Q: What does r²SCAN give for Ta3Nb2Ir15 [R-3m]?
A: The net magnetic moment μ is 0.00 Bohr magnetons per atom.

Q: What does r²SCAN give for PbCl₂ [Fm3̄m, No. 225]?
A: The rigidity modulus is 13 GPa and the modulus of elasticity is 35 GPa.
When PbCl2 (orthorhombic, Pnma) is measured, the shear modulus is 10.24 GPa (298 K, Hill average of single-crystal constants, Brillouin scattering elastic constants).

Task: estimate the r²SCAN result for Hf₂TiC₃ [P3̄m1, No. 164].
Answer: D_calc 10.40 g cm⁻³, energy relative to competing phases 40 meV atom⁻¹, E_coh per atom 7.72 eV/atom and D(EF) 0.13 per eV per atom

Task: estimate the r²SCAN result for Ti3Fe3GaSi2 [P-62m].
Answer: cell volume per atom 13.6 Å3/atom

Q: What does r2SCAN+rVV10 give for the (02-21) surface of Cr2Mn [P-3m1]?
A: The work function φ is 4.17 eV.

Q: What does HSE06+D3 give for RuNbO₅ [P1̄, No. 2]?
A: The heat of formation is -1.70 eV/atom.

Task: estimate the r²SCAN result for Ca₇LaCo₈N₈ [P4̄m2, No. 115].
Answer: bulk modulus K 106 GPa

Task: estimate the r2SCAN+rVV10 result for BaZnTi2N4 [Ama2].
Answer: cell volume per atom 16.5 Å3/atom